Computed values

r²SCAN+rVV10 run on initially bare Si(100), with buckled dimers (p(2×2)), after adsorbing 10.2 F per nm², 1.18 nm² cell (remark: a rebuilt layer, which a real surface needn't reach; this method missed its lab check on level shifts) finished: highest occupied energy level of the slab with respect to vacuum = -6.71 eV, conduction band minimum of the slab relative to vacuum = -5.45 eV
r²SCAN+rVV10 run on amorphous Si3N4 with 4.3 NH2 and 4.3 NH per nm², inhibitor layer of (3-aminopropyl)triethoxysilane (bound by APTES → SiC9H22NO3* + H*, opening a bond of the surface), 1.16 nm² cell, 0.9 molecules per nm² (remark: one patch of a glass that a learned potential made; sensitive to the site; the slab has a lower form; this layer may not form) finished: vacuum-aligned highest occupied level of the slab = -4.24 eV, conduction band minimum of the slab relative to vacuum = -0.66 eV